DFT results

1. HBr-modified Si(100) (0.8 HBr nm⁻² added to the bare p(2×2) buckled-dimer surface), recoil ejection of SiH from the surface, SiH recoiling as a unit along the outward normal, bound to the surface by 3 Si–Si bonds, its Si initially 2.02 Å below the uppermost atom, 1.18 nm² supercell at 0 K: r2SCAN molecular dynamics (remark: this method missed its lab check on differences between elements' cohesive energies) Eth for recoil ejection 7.96 eV, ratio of threshold recoil energy to frozen-atom removal energy 1.19
2. clean (0001) surface of cobalt, recoil ejection of Co from the surface, out-of-plane outward kick to the highest-lying Co, surface bonds 9 Co-Co, 0.63 nm² cell, T 0 K: r2SCAN molecular dynamics (remark: this method missed its lab check on differences between elements' cohesive energies) Eth for recoil ejection 6.41 eV, ratio of threshold recoil energy to frozen-atom removal energy 1.08
3. AlN(101̄0) with OH on all top-layer Al sites and H on all top-layer N sites, one per site, recoil ejection of NH from the surface, whole NH group kicked along the outward surface normal, 3 N–Al bonds to the surface, group's N atom 2.25 Å below the topmost atom, 0.93 nm² cell, 0 K: r2SCAN molecular dynamics (remark: not checked against measurements; the threshold for a recoil of one of its atoms alone could be quite different) Eth for recoil ejection 10.6 eV, ratio of threshold recoil energy to frozen-atom removal energy 1.32
4. hydroxylated monoclinic HfO2(001), with 7.6 bridging OH per nm², then modified (OH replaced by Cl: 0.9 per nm²), recoil ejection of HfCl from the surface, kick along the outward normal to the entire HfCl group with the ligands it shares with neighbours, 5 Hf–O and 1 Cl–Hf surface bonds, Hf 1.80 Å beneath the top atom, cell area 1.06 nm², 0 K: r2SCAN molecular dynamics (remark: not checked against measurements; may be off, as the trajectory didn't conserve energy well; it passes close to another atom; the threshold for a recoil of one of its atoms alone could be quite different) recoil threshold Eth, Hf removed as HfClO(OH) 17.9 eV
5. Si₀.₅Ge₀.₅(100)-(2×1) with one H on each dimer atom, then O added at 6.5 per nm², recoil ejection of SiO from the surface, collective outward-normal kick to SiO including bridging ligands, 1 Si-Ge, 2 Si-O and 1 O-Si surface bonds, Si 2.45 Å below the highest atom, 1.22 nm² cell, 0 K: r2SCAN molecular dynamics (remark: not checked against measurements; the threshold for a recoil of one of its atoms alone could be quite different) Eth for recoil ejection 17.3 eV, ratio of threshold recoil energy to frozen-atom removal energy 1.39
6. clean Mo(100) + 15.2 S/nm², recoil ejection of S from the surface, 0.79 nm² slab at 0 K, outermost S launched along the outward normal, 3 bonds to substrate Mo: r2SCAN molecular dynamics (remark: this method missed its lab check on differences between elements' cohesive energies) Eth for recoil ejection 6.20 eV, ratio of threshold recoil energy to frozen-atom removal energy 1.04
7. ZrO₂(1̄11) (monoclinic), bare then modified, O ⟶ 2 Cl at 0.8 nm⁻², recoil ejection of Cl from the surface, primary knock-on atom Cl, 0.16 Å deeper than the outermost atom, 2 Cl–Zr bonds to the slab, directed along the normal toward vacuum, 1.33 nm² cell, 0 K: r2SCAN molecular dynamics (remark: not checked against measurements; it probably comes clear as an ion, and the cost of making it neutral is counted) Eth for recoil ejection 6.19 eV, ratio of threshold recoil energy to frozen-atom removal energy 1.13
8. GaAs(100)-(2×2), ending in As dimers with one H each, recoil ejection of H from the surface, topmost H, bonded to 1 surface As atom, initial velocity along the outward normal, 1.28 nm² supercell, T = 0 K: r2SCAN molecular dynamics (remark: not checked against measurements) Eth for recoil ejection 3.16 eV, ratio of threshold recoil energy to frozen-atom removal energy 1.02